Calculated properties

Task: estimate the PET-OMAD-S (machine-learned potential) result for rock-salt SnC.
Answer: arithmetic mean of the Voigt and Reuss shear moduli 109.9 GPa, Young's modulus (Voigt–Reuss–Hill average) 265.8 GPa, elastic stiffness coefficient c11 270.7 GPa, elastic stiffness coefficient c12 93.40 GPa, elastic stiffness coefficient c44 126.8 GPa and Hill-averaged Poisson ratio 0.209

Task: estimate the MACE-MPA-0 (machine-learned potential) result for YGdCuO4 (Cmcm).
Answer: arithmetic mean of the Voigt and Reuss shear moduli 60.02 GPa and Young's modulus (Voigt–Reuss–Hill average) 159.0 GPa

Q: What does MACE-MPA-0 (machine-learned potential) give for TiNbNi4 (F-43m)?
A: The arithmetic mean of the Voigt and Reuss shear moduli is 81.87 GPa, the Young's modulus (Voigt–Reuss–Hill average) is 215.0 GPa, the elastic stiffness coefficient c11 is 281.1 GPa, the elastic stiffness coefficient c12 is 146.6 GPa and the elastic stiffness coefficient c44 is 93.41 GPa.

Q: What does rigid-ion Morse (force field) give for BaSrTiSnO6 (P4/nmm)?
A: The arithmetic mean of the Voigt and Reuss shear moduli is 89.51 GPa, the Young's modulus (Voigt–Reuss–Hill average) is 226.3 GPa, the ω_max(Γ) of the simulation cell is 839.8 cm-1, the Hill-averaged Poisson ratio is 0.264, the polycrystalline longitudinal sound velocity is 6.713 km/s and the speed of sound (shear waves, polycrystal) is 3.801 km/s.

Q: What does EAM (force field) give for CoAgCu2 (C2/m)?
A: The arithmetic mean of the Voigt and Reuss shear moduli is 29.60 GPa, the Young's modulus (Voigt–Reuss–Hill average) is 82.31 GPa, the Hill-averaged Poisson ratio is 0.391, the polycrystalline longitudinal sound velocity is 4.243 km/s, the speed of sound (shear waves, polycrystal) is 1.798 km/s and the Debye temperature (elastic) is 255.3 K.

Task: estimate the DFT-PBE result for Cu2InScO4 (P-3m1).
Answer: arithmetic mean of the Voigt and Reuss shear moduli 40.92 GPa, Young's modulus (Voigt–Reuss–Hill average) 110.9 GPa, elastic stiffness coefficient c11 182.8 GPa, elastic stiffness coefficient c12 66.86 GPa and elastic stiffness coefficient c13 94.71 GPa

Q: What does PET-OMat-S (machine-learned potential) give for BaMnPbBi (Imm2) (remark: doubtful: it relaxed to a cell whose proportions differ from the given one's by over 8%)?
A: The arithmetic mean of the Voigt and Reuss shear moduli is 12.93 GPa, the Young's modulus (Voigt–Reuss–Hill average) is 33.92 GPa, the Hill-averaged Poisson ratio is 0.311, the polycrystalline longitudinal sound velocity is 2.500 km/s, the speed of sound (shear waves, polycrystal) is 1.308 km/s and the Debye temperature (elastic) is 135.2 K.

Q: What does PET-OMat-S (machine-learned potential) give for Sn3C2Ge (Imm2)?
A: The arithmetic mean of the Voigt and Reuss shear moduli is 46.76 GPa, the Young's modulus (Voigt–Reuss–Hill average) is 117.7 GPa, the Hill-averaged Poisson ratio is 0.259, the calculated Vickers hardness (empirical relation) is 7.061 GPa, the polycrystalline longitudinal sound velocity is 4.808 km/s and the speed of sound (shear waves, polycrystal) is 2.742 km/s.

Q: What does GFN1-xTB (tight binding) give for Al4P3As (P-4m2)?
A: The arithmetic mean of the Voigt and Reuss shear moduli is 35.17 GPa, the Young's modulus (Voigt–Reuss–Hill average) is 90.32 GPa, the elastic stiffness coefficient c11 is 124.2 GPa, the elastic stiffness coefficient c12 is 31.04 GPa, the elastic stiffness coefficient c13 is 54.09 GPa and the elastic stiffness coefficient c33 is 100.3 GPa.

Task: estimate the PET-MAD-S 1.6 (machine-learned potential) result for delafossite CuGaO2 (R-3m).
Answer: arithmetic mean of the Voigt and Reuss shear moduli 68.01 GPa, Young's modulus (Voigt–Reuss–Hill average) 179.8 GPa, elastic stiffness coefficient c11 252.2 GPa, elastic stiffness coefficient c12 89.05 GPa, elastic stiffness coefficient c13 100.4 GPa and elastic stiffness coefficient c33 504.7 GPa

Q: What does rigid-ion Morse (force field) give for Mg4Zn3O7 (R-3m) (R-3m order with 43% unlike pairs)?
A: The arithmetic mean of the Voigt and Reuss shear moduli is 105.8 GPa, the Young's modulus (Voigt–Reuss–Hill average) is 264.8 GPa, the energy relative to the R3m ordering is -0.135 meV per atom, the Hill-averaged Poisson ratio is 0.251, the polycrystalline longitudinal sound velocity is 7.856 km/s and the speed of sound (shear waves, polycrystal) is 4.529 km/s.

Task: estimate the SevenNet-0 (machine-learned potential) result for BaTiCO (P3m1) (remark: doubtful: it relaxed to a cell whose proportions differ from the given one's by over 8%).
Answer: arithmetic mean of the Voigt and Reuss shear moduli 24.65 GPa, Young's modulus (Voigt–Reuss–Hill average) 67.48 GPa, elastic stiffness coefficient c11 93.05 GPa, elastic stiffness coefficient c12 64.38 GPa, elastic stiffness coefficient c13 72.54 GPa and elastic stiffness coefficient c33 230.3 GPa

Q: What does MACE-MPA-0 (machine-learned potential) give for MgP2O6 (P42/mnm)?
A: The arithmetic mean of the Voigt and Reuss shear moduli is 161.6 GPa, the Young's modulus (Voigt–Reuss–Hill average) is 392.8 GPa, the elastic stiffness coefficient c11 is 328.5 GPa, the elastic stiffness coefficient c12 is 125.1 GPa, the elastic stiffness coefficient c13 is 164.7 GPa and the elastic stiffness coefficient c33 is 601.0 GPa.

Task: estimate the MACE-MPA-0 (machine-learned potential) result for Ti4Ta4CN7 (Amm2).
Answer: arithmetic mean of the Voigt and Reuss shear moduli 122.2 GPa, Young's modulus (Voigt–Reuss–Hill average) 318.6 GPa, Hill-averaged Poisson ratio 0.304, polycrystalline longitudinal sound velocity 6.443 km/s, speed of sound (shear waves, polycrystal) 3.418 km/s and Debye temperature (elastic) 524.8 K

Task: estimate the SevenNet-l3i5 (machine-learned potential) result for FeCoNi6 (P4/mmm).
Answer: arithmetic mean of the Voigt and Reuss shear moduli 84.89 GPa, Young's modulus (Voigt–Reuss–Hill average) 223.4 GPa, elastic stiffness coefficient c11 270.1 GPa, elastic stiffness coefficient c12 166.7 GPa, elastic stiffness coefficient c13 171.3 GPa and elastic stiffness coefficient c33 259.6 GPa

Task: estimate the PET-OMat-S (machine-learned potential) result for GaAlAsSb (R3m).
Answer: arithmetic mean of the Voigt and Reuss shear moduli 30.95 GPa, Young's modulus (Voigt–Reuss–Hill average) 77.47 GPa, elastic stiffness coefficient c11 95.40 GPa, elastic stiffness coefficient c12 30.08 GPa, elastic stiffness coefficient c13 27.16 GPa and elastic stiffness coefficient c33 108.8 GPa